{"formula": "C32H36FeN4", "sg": "No. 2", "xc": "r2SCAN+rVV10", "EFG tensor eigenvalue Vzz for Fe [×10²¹ V/m²]": 15.0, "ηQ(Fe)": 0.11}
{"formula": "In3SeS3", "sg": "I-43m", "xc": "DFT (r2SCAN)", "EFG tensor eigenvalue Vzz for In [×10²¹ V/m²]": -10.5, "ηQ(In)": 0.07, "magnitude of the In quadrupole coupling constant [MHz]": 196, "In NQR frequency ν_NQR (highest line) [MHz]": 32.7, "EFG tensor eigenvalue Vzz for Se [×10²¹ V/m²]": -2.83, "ηQ(Se)": 0.00}
{"formula": "ScTaRh6", "sg": "No. 225", "xc": "DFT (r2SCAN)", "EFG tensor eigenvalue Vzz for Sc [×10²¹ V/m²]": 0.00, "EFG tensor eigenvalue Vzz for Ta [×10²¹ V/m²]": 0.00, "EFG tensor eigenvalue Vzz for Rh [×10²¹ V/m²]": 3.71, "ηQ(Rh)": 0.93}
{"formula": "Ca3Y2Si3O12", "sg": "Ia-3d", "xc": "DFT (r2SCAN)", "EFG tensor eigenvalue Vzz for Si [×10²¹ V/m²]": -1.94, "ηQ(Si)": 0.00, "EFG tensor eigenvalue Vzz for O [×10²¹ V/m²]": 5.84, "ηQ(O)": 0.26, "magnitude of the O quadrupole coupling constant [MHz]": 3.61, "O NQR frequency ν_NQR (highest line) [MHz]": 1.07}
{"formula": "TlMoO2(PO4)", "sg": "No. 70", "xc": "DFT (r2SCAN)", "EFG tensor eigenvalue Vzz for P [×10²¹ V/m²]": 2.71, "ηQ(P)": 0.83}
{"formula": "CaGe3Se4", "sg": "Pm", "xc": "DFT (r2SCAN)", "EFG tensor eigenvalue Vzz for Ca [×10²¹ V/m²]": 1.14, "ηQ(Ca)": 0.82, "magnitude of the Ca quadrupole coupling constant [MHz]": 1.13, "Ca NQR frequency ν_NQR (highest line) [MHz]": 0.224}
{"formula": "BaSrCa2Te4", "sg": "No. 10", "xc": "r2SCAN+rVV10", "EFG tensor eigenvalue Vzz for Ba [×10²¹ V/m²]": -1.30, "ηQ(Ba)": 0.56, "magnitude of the Ba quadrupole coupling constant [MHz]": 7.40, "Ba NQR frequency ν_NQR (highest line) [MHz]": 3.89, "EFG tensor eigenvalue Vzz for Sr [×10²¹ V/m²]": -0.69, "ηQ(Sr)": 0.34}
{"formula": "Cu2ZnAl", "sg": "No. 123", "xc": "DFT (r2SCAN)", "EFG tensor eigenvalue Vzz for Cu [×10²¹ V/m²]": -1.05, "ηQ(Cu)": 0.57, "magnitude of the Cu quadrupole coupling constant [MHz]": 5.58, "Cu NQR frequency ν_NQR (highest line) [MHz]": 2.94, "EFG tensor eigenvalue Vzz for Zn [×10²¹ V/m²]": 0.16, "ηQ(Zn)": 0.00}
{"formula": "Ca2PdN", "sg": "Cmcm", "xc": "DFT (r2SCAN)", "EFG tensor eigenvalue Vzz for N [×10²¹ V/m²]": -1.49, "ηQ(N)": 0.39, "magnitude of the N quadrupole coupling constant [MHz]": 0.737, "N NQR frequency ν_NQR (highest line) [MHz]": 0.624}
{"formula": "WCo2Rh", "sg": "No. 63", "xc": "DFT (r2SCAN)", "EFG tensor eigenvalue Vzz for Rh [×10²¹ V/m²]": -2.19, "ηQ(Rh)": 0.53}
{"formula": "K4ScPa3Te8", "sg": "R-3m", "xc": "r2SCAN+rVV10", "EFG tensor eigenvalue Vzz for Sc [×10²¹ V/m²]": -0.56, "ηQ(Sc)": 0.00, "magnitude of the Sc quadrupole coupling constant [MHz]": 2.99, "Sc NQR frequency ν_NQR (highest line) [MHz]": 0.642}
{"formula": "α-VO(SO4)", "xc": "r2SCAN+U+rVV10", "EFG tensor eigenvalue Vzz for V [×10²¹ V/m²]": 5.07, "ηQ(V)": 0.00, "magnitude of the V quadrupole coupling constant [MHz]": 6.38, "V NQR frequency ν_NQR (highest line) [MHz]": 1.37, "EFG tensor eigenvalue Vzz for S [×10²¹ V/m²]": 2.02, "ηQ(S)": 0.00}
{"formula": "MgPd4In", "sg": "No. 65", "xc": "DFT (r2SCAN)", "EFG tensor eigenvalue Vzz for Mg [×10²¹ V/m²]": -0.19, "ηQ(Mg)": 0.27, "magnitude of the Mg quadrupole coupling constant [MHz]": 0.933, "Mg NQR frequency ν_NQR (highest line) [MHz]": 0.276, "EFG tensor eigenvalue Vzz for In [×10²¹ V/m²]": -0.58, "ηQ(In)": 0.53}
{"formula": "HfRhPt", "sg": "No. 194", "xc": "DFT (r2SCAN)", "EFG tensor eigenvalue Vzz for Hf [×10²¹ V/m²]": 12.3, "ηQ(Hf)": 0.00, "magnitude of the Hf quadrupole coupling constant [MHz]": 1000, "Hf NQR frequency ν_NQR (highest line) [MHz]": 214, "EFG tensor eigenvalue Vzz for Rh [×10²¹ V/m²]": 9.41, "ηQ(Rh)": 0.00}
{"formula": "Rb3Y3HfSe8", "sg": "No. 166", "xc": "r2SCAN+rVV10", "EFG tensor eigenvalue Vzz for Hf [×10²¹ V/m²]": 0.59, "ηQ(Hf)": 0.00, "magnitude of the Hf quadrupole coupling constant [MHz]": 48.5, "Hf NQR frequency ν_NQR (highest line) [MHz]": 10.4}
{"formula": "BeCN2", "sg": "No. 8", "xc": "r2SCAN+rVV10", "EFG tensor eigenvalue Vzz for Be [×10²¹ V/m²]": 1.35, "ηQ(Be)": 0.17, "magnitude of the Be quadrupole coupling constant [MHz]": 1.72, "Be NQR frequency ν_NQR (highest line) [MHz]": 0.866, "EFG tensor eigenvalue Vzz for C [×10²¹ V/m²]": -2.28, "ηQ(C)": 0.99}
{"formula": "Na4LaCe3S8", "sg": "No. 166", "xc": "DFT (r2SCAN)", "EFG tensor eigenvalue Vzz for La [×10²¹ V/m²]": 5.15, "ηQ(La)": 0.00, "magnitude of the La quadrupole coupling constant [MHz]": 25.6, "La NQR frequency ν_NQR (highest line) [MHz]": 5.49}
{"formula": "YCu6O8Br", "sg": "Fm-3m", "xc": "DFT (r2SCAN)", "EFG tensor eigenvalue Vzz for Y [×10²¹ V/m²]": 0.95, "ηQ(Y)": 0.87, "EFG tensor eigenvalue Vzz for Cu [×10²¹ V/m²]": -6.97, "ηQ(Cu)": 0.15, "magnitude of the Cu quadrupole coupling constant [MHz]": 37.1, "Cu NQR frequency ν_NQR (highest line) [MHz]": 18.6}
{"formula": "Rb7O2Br3", "sg": "No. 139", "xc": "r2SCAN+rVV10", "EFG tensor eigenvalue Vzz for O [×10²¹ V/m²]": 0.68, "ηQ(O)": 0.00, "magnitude of the O quadrupole coupling constant [MHz]": 0.422, "O NQR frequency ν_NQR (highest line) [MHz]": 0.127}
{"formula": "AuGaSb", "sg": "No. 2", "xc": "DFT (r2SCAN)", "EFG tensor eigenvalue Vzz for Ga [×10²¹ V/m²]": -10.3, "ηQ(Ga)": 0.73, "magnitude of the Ga quadrupole coupling constant [MHz]": 42.5, "Ga NQR frequency ν_NQR (highest line) [MHz]": 23.1, "EFG tensor eigenvalue Vzz for Sb [×10²¹ V/m²]": -8.12, "ηQ(Sb)": 0.87}
{"formula": "NaLi3Pa4O12", "sg": "No. 204", "xc": "DFT (r2SCAN)", "EFG tensor eigenvalue Vzz for Na [×10²¹ V/m²]": 0.00, "EFG tensor eigenvalue Vzz for Li [×10²¹ V/m²]": 0.31, "ηQ(Li)": 0.17, "magnitude of the Li quadrupole coupling constant [MHz]": 0.296, "Li NQR frequency ν_NQR (highest line) [MHz]": 0.149, "EFG tensor eigenvalue Vzz for Pa [×10²¹ V/m²]": 1.40}
{"formula": "Mo2CuGa5", "sg": "No. 65", "xc": "DFT (r2SCAN)", "EFG tensor eigenvalue Vzz for Cu [×10²¹ V/m²]": 0.81, "ηQ(Cu)": 0.11, "magnitude of the Cu quadrupole coupling constant [MHz]": 4.31, "Cu NQR frequency ν_NQR (highest line) [MHz]": 2.16}
{"formula": "Tl3BiPu2S6", "sg": "C2/m", "xc": "r2SCAN+rVV10", "EFG tensor eigenvalue Vzz for Bi [×10²¹ V/m²]": -7.56, "ηQ(Bi)": 0.22, "magnitude of the Bi quadrupole coupling constant [MHz]": 77.1, "Bi NQR frequency ν_NQR (highest line) [MHz]": 12.8}
{"formula": "SrAg2MgF6", "sg": "P21/c", "xc": "DFT (r2SCAN)", "EFG tensor eigenvalue Vzz for Ag [×10²¹ V/m²]": -4.10, "ηQ(Ag)": 0.57, "EFG tensor eigenvalue Vzz for Sr [×10²¹ V/m²]": 3.34, "ηQ(Sr)": 0.43, "magnitude of the Sr quadrupole coupling constant [MHz]": 24.7, "Sr NQR frequency ν_NQR (highest line) [MHz]": 4.05}